Simulation summary

## Ga$_3$BaGe in I4mm, #107
r²SCAN results
ħω_p (intraband, unscreened): 4.66 eV
unscreened plasma energy (minimum over polarisation directions): 1.88 eV
lowest plasmon frequency: 12.39 eV
total solar absorptance of an opaque surface: 38 %
daylight transmission at 10 nm thickness: 16 %
spectral extent of optical hyperbolicity: 0.00 eV

## Zn$_2$Pt$_3$Mg in Cmmm, #65
r²SCAN results
ħω_p (intraband, unscreened): 6.92 eV
unscreened plasma energy (minimum over polarisation directions): 6.30 eV
lowest plasmon frequency: 16.30 eV
plasmonic FOM (−Re ε/Im ε) at 633 nm: 0.41
total solar absorptance of an opaque surface: 34 %
daylight transmission at 10 nm thickness: 30 %

## GaAu$_2$La$_2$ in P4/mbm, #127
r²SCAN results
ħω_p (intraband, unscreened): 3.88 eV
unscreened plasma energy (minimum over polarisation directions): 3.50 eV
lowest plasmon frequency: 12.55 eV
plasmonic FOM (−Re ε/Im ε) at 633 nm: 0.42
total solar absorptance of an opaque surface: 39 %
daylight transmission at 10 nm thickness: 32 %

## SnAcH in Cmcm, #63
r²SCAN results
ħω_p (intraband, unscreened): 2.46 eV
unscreened plasma energy (minimum over polarisation directions): 1.55 eV
lowest plasmon frequency: 12.80 eV
total solar absorptance of an opaque surface: 55 %
daylight transmission at 10 nm thickness: 30 %
spectral extent of optical hyperbolicity: 0.00 eV